First-principles data

Q: What does r2SCAN ΔSCF on r2SCAN+rVV10 geometries give for a C atom (in C8H10O2Ru; bonded to 2 H, C and Ru; one of 2 alike) of the adsorbed product of the step Ru(dmbd)(CO)3 → Ru(dmbd)(CO)2* + CO (dmbd = 2,3-dimethylbutadiene) on β-Si3N4(0001) with 6.0 NH2 and 6.0 NH per nm² (coverage 0.67 per nm²) (remark: not checked against measurements; the product may have lower forms)?
A: The core-level C 1s binding-energy shift (relative to C bonded to 2 H, C and Ru in gaseous Ru(dmbd)(CO)3) is -2.07 eV, the initial-state part of the C 1s shift (relative to C bonded to 2 H, C and Ru in gaseous Ru(dmbd)(CO)3) is -1.20 eV and the final-state (screening) part of the C 1s shift (relative to C bonded to 2 H, C and Ru in gaseous Ru(dmbd)(CO)3) is -0.87 eV.

Task: estimate the PBEsol ΔSCF on r2SCAN+rVV10 geometries result for a C atom (in C7H12HfN; bonded to H, 2 C and Hf; one of 5 alike) of the adsorbed product of the step O-Hf(C5H5)(NMe2)2* + H2 → O-HfH(C5H5)(NMe2)* + HNMe2 (earlier: HfCp(NMe2)3 binds at O-H and loses NMe2 as HNMe2) on (101) surface of α-cristobalite SiO2 with a single-silanol density of 4.9 nm⁻² (at a coverage of 0.61/nm²) (remark: not checked against measurements; the product may have lower forms).
Answer: C 1s chemical shift ΔE_b against C with H, 2 C and Hf neighbours in HfCp(NMe2)3 vapour 0.39 eV